Calculated properties

- PdPt (Pmmn): DFT (r2SCAN) mean Bader charge (Pd) 0.09 e, mean Bader charge (Pt) -0.09 e
- hexagonal NbFeB (P-62m, no. 189): DFT (r2SCAN) mean Bader charge (Nb) 1.31 e, mean Bader charge (Fe) -0.09 e, mean Bader charge (B) -1.22 e
- trigonal V3CrIn2C2 (P3m1, no. 156): DFT (r2SCAN) mean Bader charge (V) 1.20 e, mean Bader charge (Cr) 1.01 e, mean Bader charge (In) -0.50 e, mean Bader charge (C) -1.80 e
- Ag4Au4Al (I4/mmm): DFT (r2SCAN) mean Bader charge (Ag) 0.13 e, mean Bader charge (Au) -0.56 e, mean Bader charge (Al) 1.71 e
- CaYPt2In4 (Amm2): DFT (r2SCAN) mean Bader charge (Ca) 1.39 e, mean Bader charge (Y) 1.71 e, mean Bader charge (Pt) -1.67 e, mean Bader charge (In) 0.06 e
- tetragonal Zr4CrBi2 (I4/mcm, no. 140): DFT (r2SCAN) mean Bader charge (Zr) 1.09 e, mean Bader charge (Cr) -1.66 e, mean Bader charge (Bi) -1.34 e
- cubic CaY6S8 (Fm-3m, no. 225): DFT (r2SCAN) mean Bader charge (Ca) 1.45 e, mean Bader charge (Y) 1.84 e, mean Bader charge (S) -1.56 e
- cubic Ba2ScCmO6 (Fm-3m, no. 225): DFT (r2SCAN) mean Bader charge (Ba) 1.59 e, mean Bader charge (Sc) 2.08 e, mean Bader charge (Cm) 2.32 e, mean Bader charge (O) -1.26 e
- hexagonal In2BP3O12 (P63/m, no. 176): DFT (r2SCAN) mean Bader charge (In) 2.14 e, mean Bader charge (B) 2.45 e, mean Bader charge (P) 3.90 e, mean Bader charge (O) -1.54 e
- triclinic C18H15CrNO3 (P-1, no. 2): r²SCAN+rVV10 mean Bader charge (N) -1.31 e, mean Bader charge (H) 0.07 e, mean Bader charge (Cr) 1.18 e, mean Bader charge (C) 0.15 e, mean Bader charge (O) -1.24 e
- orthorhombic La2GaSi2 (Immm, no. 71): DFT (r2SCAN) mean Bader charge (La) 1.31 e, mean Bader charge (Ga) -0.47 e, mean Bader charge (Si) -1.07 e
- orthorhombic Sc6In5Sn (Immm, no. 71): DFT (r2SCAN) mean Bader charge (Sc) 1.24 e, mean Bader charge (In) -1.19 e, mean Bader charge (Sn) -1.45 e
- trigonal PdCu3Au7 (P3m1, no. 156): DFT (r2SCAN) mean Bader charge (Pd) -0.06 e, mean Bader charge (Cu) 0.34 e, mean Bader charge (Au) -0.14 e
- cubic ScMgRhSn (F-43m, no. 216): DFT (r2SCAN) mean Bader charge (Sc) 1.37 e, mean Bader charge (Mg) 1.54 e, mean Bader charge (Rh) -1.88 e, mean Bader charge (Sn) -1.03 e
- tetragonal La2Cu3ZnGe4 (P-4m2, no. 115): DFT (r2SCAN) mean Bader charge (La) 1.53 e, mean Bader charge (Cu) -0.27 e, mean Bader charge (Zn) 0.09 e, mean Bader charge (Ge) -0.59 e
- rhombohedral Ni3MnSe6 (R3, no. 146): DFT (r2SCAN) mean Bader charge (Ni) 0.55 e, mean Bader charge (Mn) 1.12 e, mean Bader charge (Se) -0.46 e
- monoclinic LiTlScCl5 (C2/c, no. 15): r²SCAN+rVV10 mean Bader charge (Li) 0.90 e, mean Bader charge (Tl) 0.79 e, mean Bader charge (Sc) 2.03 e, mean Bader charge (Cl) -0.74 e
- rhombohedral Na5Li3Br8 (R-3m, no. 166): DFT (r2SCAN) mean Bader charge (Na) 0.87 e, mean Bader charge (Li) 0.92 e, mean Bader charge (Br) -0.89 e
- hexagonal ScCo3Ge2 (P6/mmm, no. 191): DFT (r2SCAN) mean Bader charge (Sc) 1.64 e, mean Bader charge (Co) -0.36 e, mean Bader charge (Ge) -0.28 e
- C9H6N2S (P-1): r²SCAN+rVV10 mean Bader charge (C) 0.19 e, mean Bader charge (H) 0.09 e, mean Bader charge (N) -1.28 e, mean Bader charge (S) 0.29 e
- C17H16O2S (P-1): r²SCAN+rVV10 mean Bader charge (C) -0.04 e, mean Bader charge (H) 0.05 e, mean Bader charge (O) -1.38 e, mean Bader charge (S) 2.64 e
- rhombohedral RbNpO2(NO3)3 (R-3c, no. 167): r²SCAN+U mean Bader charge (Rb) 0.93 e, mean Bader charge (Np) 2.89 e, mean Bader charge (N) 0.89 e, mean Bader charge (O) -0.59 e
- rhombohedral SrCuF6 (R-3m, no. 166): DFT (r2SCAN) mean Bader charge (Sr) 1.78 e, mean Bader charge (Cu) 1.82 e, mean Bader charge (F) -0.60 e
- trigonal PbBiPuO6 (P-31c, no. 163): r²SCAN+U mean Bader charge (Pb) 1.54 e, mean Bader charge (Bi) 2.01 e, mean Bader charge (Pu) 2.71 e, mean Bader charge (O) -1.04 e